Calculated properties

Compound; Space group; Case; Functional; Remark; Result
trigonal Ca2MgO3; P-3m1; -; r²SCAN with HSE06 band edges; only lower bounds; "p type limit above valence band 0.22 eV; n type limit below conduction band 0.53 eV"
Li16Ta2ON8; R-3; (10-17) surface, ending in N (out of LiTaN2) over Li, half a plane of Li, half a plane of Li, N, LiTaN (out of LiTaN2) and 2 Li, from the bulk band edges; DFT-r2SCAN; -; ionization energy 4.45 eV
tetragonal Cs4TlSbCl12; I41/amd; (110) slab, terminated by half a layer of Cl, with 2 Cl, 2 Cs, TlSbCl4, 2 Cs, 2 Cl and 4 Cl beneath; r²SCAN+rVV10; -; tensile surface stress averaged over directions 0.0 N/m
orthorhombic SrAl2S4; Fddd; F_S, 32h site at (0.01, 0.35, 0.5), under the most favorable growth conditions for the defect; r²SCAN with HSE06 band edges; -; formation energy with Fermi level in mid gap 0.87 eV
Y2Co3Si5; C2/c; (110) surface, ending in half a plane of Y over Si; DFT-r2SCAN; -; work function 3.90 eV
MgCdSe2; P-4m2; interstitial H; DFT-HSE06; -; "transition level above valence band (+1/-1) 1.85 eV; transition level below conduction band (+1/-1) 0.64 eV"
Sn0.242Ti0.758Se2; P-3m1; random alloy; r²SCAN+rVV10; -; "mixing energy 37.9 meV/atom; interaction parameter 0.620 eV per shared site; density 5.29 g/cm³; volume above Vegard's law 1.3 %"
LaCuOSe; P4/nmm; (100) surface, ending in LaCuOSe over LaCuOSe, from the bulk band edges; DFT-r2SCAN; -; ionization energy 3.70 eV
cubic TaRuAs; F-43m; Se_As, defect formation energy minimized over growth conditions; r²SCAN with HSE06 band edges; -; formation energy with Fermi level in mid gap 1.13 eV
TlSe-type InGaTe2; -; (100) slab, Te-terminated, with InGa beneath; r²SCAN+rVV10; -; surface energy 0.31 J/m2
monoclinic Ba9La2S12; C2/m; (13-3) slab, terminated by 2 S, with Ba9La2S8 beneath; r²SCAN+rVV10; -; outer atoms move out from slab middle (S) -0.17 Å
alpha-quartz SiO2; P3221; C on O's site next to interstitial K; PBE0; "C_O–K_i(+3) may not be converged; C_O–K_i(+2) may not be converged; the host may rearrange around C_O–K_i(+3)"; transition level above valence band (+3/+2) 1.31 eV
wurtzite ZnO; -; In_Zn; DFT-HSE06; shallow levels aren't counted; only stable charge 1 e
Sm3Au3Bi4; I-43d; Au on Sm's site; DD-RSH-CAM; "further charges may be stable; 4f levels left out"; "transition level above valence band (0/-1) 0.00 eV; transition level below conduction band (0/-1) 0.60 eV; transition level above valence band (-1/-2) 0.04 eV; transition level below conduction band (-1/-2) 0.56 eV"
α-Ga2O3; R-3c; F on O's site; DFT-HSE06; further charges may be stable; "transition level above valence band (+1/0) 4.60 eV; transition level below conduction band (+1/0) 0.02 eV"
trigonal Cs2CeCl6; P-3m1; (01-11) slab, terminated by 2 Cl, with Cl beneath, from the bulk band edges; r²SCAN+rVV10; -; electron affinity 5.95 eV
trigonal Mg3Sb2; -; (0001) slab, terminated by half a layer of Mg, with Sb beneath; r²SCAN+rVV10; -; tensile surface stress averaged over directions -1.2 N/m
tetragonal BaZnAsF; P4/nmm; (102) slab, ZnF-terminated, with BaAs beneath, from the bulk band edges; DFT-HSE06; -; electron affinity 2.71 eV
6H-Ba4Ta2O9; P63/m; (0001) slab, terminated by half a layer of Ba, with 3 O beneath, from the bulk band edges; DFT-r2SCAN; -; ionization energy 3.57 eV
orthorhombic BaSi6ON8; Imm2; N_Si, on the 8e position, fractional coordinates 0.2, 0.34, 0.97; r²SCAN with HSE06 band edges; further charges may be stable; "unpaired electrons (charge +1) 0.00; unpaired electrons (charge 0) 1; unpaired electrons (charge -1) 0.00; unpaired electrons (charge -2) 1; unpaired electrons (charge -3) 0.00"
orthorhombic PtSnTe; Pca21; O_Te, defect formation energy minimized over growth conditions; r²SCAN with HSE06 band edges; -; formation energy with Fermi level at valence band top (charge 0) 2.62 eV
monoclinic Cd3Se2S; Cc; H_i; r²SCAN+rVV10 with HSE06 band edges; further charges may be stable; "transition level above valence band (+1/-1) 1.66 eV; transition level below conduction band (+1/-1) 0.03 eV"
hexagonal YNiP; P63/mmc; (10-14) slab, NiP-terminated, with 2 Y beneath; DFT-r2SCAN; -; work function 3.56 eV
hexagonal Ta5S8; P63/mmc; (10-10) slab, terminated by half a layer of Ta, with 2 S beneath; DFT-r2SCAN; -; moment within spheres of topmost atoms (Ta) 0.12 μB